| crystal | space group | system | theory | remark | calculated E<sub>gap</sub> [eV] |
|---|---|---|---|---|---|
| Al<sub>2</sub>RuCu<sub>2</sub> | I4/mmm, tetragonal | lattice parameters set to Al<sub>2</sub>CoCu<sub>2</sub> values | vdW-DF | - | 0.00 |
| Ti5In2 | C2/m | -2% uniaxial strain along [001] | rMS-RPBEl | - | 0.00 |
| Pb<sub>2</sub>ZrO<sub>4</sub> | I4/mmm, tetragonal | under 12 GPa | evGW0@PBEsol | - | 2.33 |
| Mg<sub>2</sub>Pb<sub>3</sub>S<sub>3</sub>Se<sub>2</sub> | Imm2, orthorhombic | - | DFT-HSE06 | - | 1.05 |
| Mg5PdIn | P4/mmm | - | DFT-HSE06 | - | 0.00 |
| Sn<sub>2</sub>As<sub>2</sub>Te<sub>5</sub> | P-3m1, trigonal | under biaxial strain of -1% in the (0001) plane | r2SCANh | doubtful | 0.45 |
| C<sub>10</sub>H<sub>8</sub>Cl<sub>2</sub>CuI<sub>2</sub>N<sub>2</sub> | P-1, triclinic | +0.5% [100] uniaxial strain | PBEsol+DMFT | - | 1.81 |
| La<sub>4</sub>ScSbSe<sub>2</sub> | P2/m, monoclinic | - | DFT-r2SCAN | - | 0.00 |
| YPdSn2 | P4/nmm | - | DFT-r2SCAN | - | 0.00 |
| TaCoIr | Cmmm, orthorhombic | - | PBEsol+DMFT | - | 0.00 |
| ReB<sub>3</sub> | R-3m, rhombohedral | under biaxial strain of -1.5% in the (0001) plane | SCAN | - | 0.00 |
| CaPt<sub>6</sub>B<sub>2</sub> | P6/mmm, hexagonal | under 1.5 GPa | r2SCAN+SOC | - | 0.00 |
| CsHg | P-1 | - | HISS+SOC | - | 0.00 |
| ordered GeSe<sub>0.5</sub>Te<sub>0.5</sub> | R3m, rhombohedral | R3m-ordered, unlike-pair fraction 40% | DFT-HSE06 | - | 0.46 |
| TeAsCl | C2/m, monoclinic | - | HSE06+D3 | - | 0.68 |
| Sr4Hf4O11 | Amm2 | on the lattice of Sr4Ti4O11 | DFT-HSE06 | - | 1.74 |
| Mo<sub>2</sub>WTe<sub>6</sub> | C2/m, monoclinic | - | r2SCAN+rVV10 | - | 0.00 |
| La<sub>2</sub>SbSe | Fd-3m, cubic | under biaxial strain of -1.2% in the (001) plane | DFT-HSE06 | - | 0.00 |
| Mn14RuCo | P4/mmm | - | DFT-PBEsol | - | 0.00 |
| C<sub>4</sub>H<sub>5</sub>N<sub>3</sub>O<sub>2</sub> | P1, triclinic | under 3 GPa | RS-DDH | - | 4.20 |
| AgPAsN | C2, monoclinic | - | DFT-PBEsol | - | 0.00 |
| ordered Hf<sub>0.8</sub>Zr<sub>0.2</sub>Se<sub>2</sub> | - | atomically thin sheet, biaxial strain ε<sub>∥</sub> = +1.5% | HISS+SOC | - | 1.68 |
| ordered Ag<sub>4</sub>Al<sub>1.5</sub>Ga<sub>1.5</sub> | Pm, monoclinic | Pm-ordered, unlike-pair fraction 58% | DFT-HSE06 | - | 0.00 |
| CrNi<sub>3</sub>S<sub>6</sub> | R-3, rhombohedral | lattice parameters set to CrMn<sub>3</sub>S<sub>6</sub> values | PBEsol+DMFT | - | 0.00 |